PBEsol predicts that a neutral Si vacancy in alpha-MoSi2 in I4/mmm (27-atom cell, Si-rich) has a ΔEf of 3.38 eV.

r2SCAN gives a neutral In vacancy (site 2 of 5) in In5P2AsSb2 in P1 (30-atom cell, from the pure elements) a ΔEf of 2.91 eV.

MACE-MPA-0 (machine-learned potential) predicts that a neutral Ge vacancy (site 3 of 3) in Ge3Si7 in P1 (30-atom cell, Ge-rich) has a ΔEf of 2.60 eV.

MACE-MPA-0 (machine-learned potential) gives a neutral As antisite on the Ga site (As_Ga) in Ga2AlAs3 in Cm, monoclinic (30-atom supercell, referenced to the pure elements) a ΔEf of 1.61 eV.

PBE gives a neutral Se vacancy (site 5 of 5) in HfZr4Se10 in R-3m (45-atom cell, from the pure elements) (remark: doubtful: it includes the strain energy of another functional's geometry) a ΔEf of 0.06 eV.

SevenNet-0+D3(BJ) (machine-learned potential) predicts that a neutral Si vacancy (V_Si) in SnSiO4 in Cmmm, orthorhombic (24-atom supercell, referenced to the pure elements) has a ΔEf of 13.50 eV.

PET-OMat-S (machine-learned potential) predicts that a neutral Hf antisite on the Ti site (Hf_Ti) in HfTi2N3 in P-3m1, trigonal (24-atom supercell, referenced to the pure elements) has a ΔEf of 0.00 eV.

PBE predicts that a neutral Sn antisite on the Si site (Sn_Si) in Sn2GeSiO8 in P2/m, monoclinic (48-atom supercell, referenced to the pure elements) (remark: doubtful: it includes the strain energy of another functional's geometry) has a ΔEf of 3.61 eV.

PBEsol predicts that a neutral O vacancy (4-fold site) in Na3BiO4 in P2/c (32-atom cell, from the pure elements) has a ΔEf of 2.44 eV.

PET-OMat-S (machine-learned potential) gives a neutral Bi vacancy (site 1 of 2) in BiScSTe2 in R3m (30-atom cell, from the pure elements) (remark: doubtful: it includes the strain energy of another functional's geometry) a ΔEf of 0.73 eV.

MACE-MPA-0 (machine-learned potential) gives a neutral O vacancy (V_O) (site 2 of 6) in Hf2ZrNbO8 in Amm2, orthorhombic (24-atom supercell, referenced to the pure elements) a ΔEf of 5.40 eV.

PBE gives a neutral Sb vacancy (site 1 of 3) in Al2SbBi in Pm (24-atom cell, from the pure elements) a ΔEf of 3.30 eV.

PET-MAD-S 1.6 (machine-learned potential) gives a neutral Al antisite on the Ru site (Al_Ru) in LaAlRu in Imma, orthorhombic (biaxial ε∥ = +2.25%, (001) plane in the ordered lattice's basis, cell size 24 atoms, μi at pure-element values) a ΔEf of 0.42 eV.

WC gives a neutral N vacancy (V_N) (next to 2 Al, 3 In and 1 Sc) in Sc2In3AlN6 in Pm, monoclinic (24-atom supercell, referenced to the pure elements) (remark: doubtful: it includes the strain energy of another functional's geometry) a ΔEf of 2.86 eV.

PBEsol gives a neutral Mo-on-W antisite in TaWMoN3 in P3m1 (24-atom cell, from the pure elements) a ΔEf of -0.45 eV.

PBE gives a neutral Se vacancy (V_Se) (site 4 of 5) in a sheet of In4Ga2Se5S (36-atom supercell, referenced to the pure elements) (remark: doubtful: it includes the strain energy of another functional's geometry) a ΔEf of 1.81 eV.

PBE predicts that a neutral Cu-on-Pt antisite in L11 PtCu in R-3m (32-atom cell, Cu-rich) has a ΔEf of -0.09 eV.

PET-OMat-S (machine-learned potential) predicts that the neutral H interstitial (H_i) in L12 MnZn3 in Pm-3m, cubic (supercell of 32 atoms, under manganese-rich conditions) (remark: not the ground state) has a ΔEf of 0.80 eV.

r2SCAN predicts that a neutral Ca vacancy (V_Ca) (site 1 of 3) in rhombohedral tricalcium silicate in R3m, rhombohedral (27-atom supercell, referenced to the pure elements) has a ΔEf of 8.24 eV.

PBE+rVV10L predicts that a neutral Al vacancy (V_Al) (site 2 of 2) in InAl2As3 in P3m1, trigonal (24-atom supercell, referenced to the pure elements) (remark: doubtful: it includes the strain energy of another functional's geometry) has a ΔEf of 2.28 eV.

PBEsol gives a neutral W vacancy (next to 4 Ge and 6 Si) in WGeSi in Cmmm (36-atom cell, from the pure elements) a ΔEf of 2.37 eV.

PBE+D4 gives a neutral Al interstitial in AlAs in I-4m2 (under -1% of biaxial strain in the (001) plane, 32-atom cell, Al-rich) (remark: doubtful: it includes the strain energy of another functional's geometry) a ΔEf of 3.40 eV.

PBEsol predicts that a neutral Si antisite on the Ge site (Si_Ge) in GeSiO4 in I41md, tetragonal (48-atom supercell, referenced to the pure elements) has a ΔEf of -3.08 eV.

LDA gives a neutral Sr antisite on the Mg site (Sr_Mg) in double perovskite strontium magnesium tungstate in I4/m, tetragonal (40-atom supercell, referenced to the pure elements) (remark: doubtful) a ΔEf of 2.83 eV.